Calculated properties

We ran r²SCAN+U on Mg3Mo2O6 in C2/m and found that its largest atomic moment is 1.71 μB, its magnetisation is 0.00 T and its lead of parallel spins over the best other order is -286 meV per magnetic atom.